Calculated properties

Calculations on ordered Zr0.5Ti0.5F3 (Fm-3m) with r2SCAN+U yield an energy of formation of -3.77 eV per atom. Calculations on Ag1 Lu2 Se4 Tl1 (R-3m) with r2SCAN+rVV10 yield an energy of formation of -1.44 eV per atom. With r2SCAN+rVV10, we obtain for Al1 Ni3 O8 Rb1 (R-3m) an energy of formation of -1.59 eV per atom. Calculations on FeTiSiO5 (C2/c) with r2SCAN+U yield a density of 3.86 g/cm³ and an energy above competing phases of 16 meV/atom.